DFT results

* Ru₄Ba₇O₁₅Br₂ [#166]: r²SCAN Weiss constant θ 73 K